We ran r2SCAN+rVV10 on an N atom (bonded to 2 C and Hf, and to Ru of the surface; one of 2 alike) of intact adsorbed Hf(NMe2)4 on (2×2)-O/Ru(0001) (0.25 ML, hcp hollow) (adsorbate coverage of 0.99 per nm²) and found that its shortest N-C bond distance is 1.47 angstrom, its length of the longest nitrogen–carbon bond is 1.48 angstrom, its N–Hf bond length is 2.37 angstrom, its N(adsorbate)-Ru(surface) bond distance is 2.26 angstrom and its z − z(top heavy atom of the adsorbate-free surface) is 1.1 angstrom.
We ran r2SCAN+rVV10 on an N atom (bonded to 3 C; one of 2 alike) of intact adsorbed 1,3-dimethylimidazol-2-ylidene on non-crystalline SiO₂ carrying 4.1 OH per nm² of surface (adsorbate coverage of 0.69 per nm²) (remark: one small patch, and a learned potential made the glass; the surface is metastable, as it has a lower form; at best metastable, as a reacted form is lower) and found that its shortest N-C bond distance is 1.34 angstrom, its length of the longest nitrogen–carbon bond is 1.46 angstrom and its z − z(top heavy atom of the adsorbate-free surface) is 1.0 angstrom.